DFT results

Formula & Symmetry & System & Theory & Remark & E$_{f}$ [eV] \\
\hline
Sn2Ge3Si7 & Pm & neutral Si-on-Sn antisite (next to 4 Si), 24-atom cell, from the pure elements & PET-MAD-S 1.6 (machine-learned potential) & - & -0.32 \\
Mg5Al9 & R-3m & neutral Al-on-Mg antisite (16-fold site), 56-atom cell, Mg-rich & PBEsol & - & 0.38 \\
BeCdZnTe3 & P3m1 & neutral Te-on-Zn antisite, 24-atom cell, from the pure elements & PBEsol & - & 2.64 \\
Pt$_{3}$TiSi$_{6}$ & P3m1 & neutral Pt vacancy defect (site 1 of 3), 30-atom supercell, referenced to the pure elements & MS1 & doubtful: it includes the strain energy of another functional's geometry & 2.40 \\
YSc4In3N8 & Pm & neutral Sc vacancy (site 3 of 4), 32-atom cell, from the pure elements & PBEsol & doubtful & 9.27 \\
Fe2CoNi5 & Pbam & neutral Ni vacancy (site 2 of 3), 32-atom cell, from the pure elements & SOGGA & doubtful: it includes the strain energy of another functional's geometry & 2.34 \\
TaAl2 & Pnma & neutral Al vacancy (site 1 of 2), 24-atom cell, Ta-rich & PBEsol & - & 1.82 \\
CuK$_{4}$RbSb$_{2}$ & R$\bar{3}$m & neutral Rb vacancy defect, 32-atom supercell, referenced to the pure elements & r2SCAN & - & 0.89 \\
Cr$_{4}$TaSc & F$\bar{4}$3m & neutral Sc vacancy defect, 24-atom supercell, referenced to the pure elements & PET-OMat-S (machine-learned potential) & - & 4.05 \\
PbVAsO6 & P312 & neutral Li interstitial, 27-atom cell, from the pure elements & r2SCAN & - & -2.64 \\
RbLiCrO4 & P31c & neutral Li vacancy, 42-atom cell, from the pure elements & r2SCAN & - & 5.83 \\
PtPd12Bi3 & P4/mmm & neutral Pt-on-Bi antisite (site 2 of 2), 32-atom cell, from the pure elements & PBEsol & - & 1.09 \\